Calculated properties

Within hybrid DFT (HSE06), a Ta dopant on a Hf site adjacent to a S dopant on an O site in m-HfO2 (charge 0, spin 1/2, on the O site with 3 Hf at a mean 2.08 Å, about C1 symmetry, nucleus: S with 1 Ta at 2.32 Å, 2 Hf at 2.38 to 2.53 Å and 1 O at 2.66 Å, part of the defect, 2.32 Å from the atom with the most spin) (remark: the isotropic part lacks core polarization) is found to have a principal ³³S hyperfine value (smallest in size) of -5.25 MHz, a principal ³³S hyperfine value (middle in size) of -8.15 MHz and a principal ³³S hyperfine value (largest in size) of -9.89 MHz.